Calculated properties

O6 Sn1 Sr2 Zr1(100) [No. 127] (5.8 Å film) was studied in rev-vdW-DF2 (remark: doubtful: it includes the strain energy of another functional's geometry), where its surface energy equals 1.15 J/m².

Within DFT-PBEsol, Al2 Ni1(11-20) [No. 164] (4.2 Å film) is found to have a surface energy of 1.64 J/m².

Within DFT (r2SCAN), the (100) surface of Cd4ZnS3Se2 [Imm2] (8.2 Å film) (remark: doubtful: it includes the strain energy of another functional's geometry) is found to have a surface energy of 0.38 J/m².

Ag2 Al3 Ni1(110) [No. 123] (8.4 Å film) was studied in PET-OMat-S (machine-learned potential), where its surface energy equals 1.02 J/m².

The (11-20) surface of GaSe [P63/mmc] (13.4 Å film) was studied in PET-MAD-S 1.6 (machine-learned potential), where its surface energy equals 0.17 J/m².

Within revPBE, ordered Mg₀.₅Zn₀.₅O(100) [No. 31] (9.9 Å film) (remark: doubtful: it includes the strain energy of another functional's geometry) is found to have a surface energy of 0.99 J/m².

Within revPBE, the (100) surface of monoclinic AlNbO4 [C2/m] (11.7 Å film) (remark: doubtful: it includes the strain energy of another functional's geometry) is found to have a surface energy of 1.29 J/m².

C1 Ge1 Pb2(11-20) [No. 160] (6.2 Å film) was studied in MACE-MPA-0 (machine-learned potential) (remark: doubtful: the cells may differ in a second way, such as a distortion that only some of them made, so their differences needn't come from the stated change), where its surface energy equals -0.31 J/m².

Within DFT (r2SCAN), the (001) surface of GeSiO4 [P-421m] (11.2 Å film) (remark: doubtful: it includes the strain energy of another functional's geometry) is found to have a surface energy of 2.84 J/m².

Within DFT-PBEsol, N2 Si1 Zn1(11-20) [No. 160] (6.1 Å film) is found to have a surface energy of 1.27 J/m².

Mn1 P1(100) [No. 62] (10.3 Å film) was studied in CHGNet 0.3.0 (machine-learned potential), where its surface energy equals 1.24 J/m².

L21 MgNi₂Sn(110) (4.4 Å film) was studied in revPBE (remark: doubtful: it includes the strain energy of another functional's geometry), where its surface energy equals 0.82 J/m².

Within EAM (force field), L12 Au₃Ni(111) [No. 221] (4.6 Å film) is found to have a surface energy of 1.03 J/m².

Cu1 Ni1 Sb2(11-20) [No. 164] (6.1 Å film) was studied in DFT-PBEsol, where its surface energy equals 1.03 J/m².

Within MACE-MPA-0 (machine-learned potential), ordered WSi₁.₅Ge₀.₅(010) [No. 38] (4.6 Å film) is found to have a surface energy of 1.65 J/m².

ordered In₀.₅Ga₀.₅As₀.₅P₀.₅(11-20) [No. 156] (8.3 Å film) was studied in r2SCAN+D4 (remark: doubtful: it includes the strain energy of another functional's geometry), where its surface energy equals 0.70 J/m².

O2 Zr1(010) [No. 62] (6.0 Å film) was studied in MACE-MPA-0 (machine-learned potential), where its surface energy equals 0.52 J/m². In experiments on O2 Zr1 (phase not stated), the mean surface energy is 0.6 J/m².

Pb6 S3 Se1 Te2(100) [No. 12] (19.8 Å film) was studied in DFT (r2SCAN) (remark: doubtful: it includes the strain energy of another functional's geometry), where its surface energy equals 0.37 J/m².

The (110) surface of L10 NiFe [P4/mmm] (14.0 Å film) was studied in DFT (r2SCAN) (remark: doubtful: it includes the strain energy of another functional's geometry), where its surface energy equals 2.57 J/m².

Cd1 Li1(10-10) [No. 166] (6.1 Å film) was studied in PBE+D3 (remark: doubtful: it includes the strain energy of another functional's geometry), where its surface energy equals 0.85 J/m².

The (010) surface of OsSe2 [Pnnm] (14.9 Å film) was studied in DFT (r2SCAN) (remark: doubtful: it includes the strain energy of another functional's geometry), where its surface energy equals 1.30 J/m².

ordered Hf₀.₅Zr₀.₅O₂(001) [No. 4] (10.5 Å film) was studied in LAK (remark: doubtful: it includes the strain energy of another functional's geometry), where its surface energy equals 2.82 J/m².

Be2 Co1 Mn1(110) [No. 225] (7.4 Å film) was studied in MACE-MPA-0 (machine-learned potential), where its surface energy equals 2.15 J/m².

C1 N2 Nb2 Ti1(110) [No. 107] (6.6 Å film) was studied in DFT-PBE, where its surface energy equals 1.27 J/m².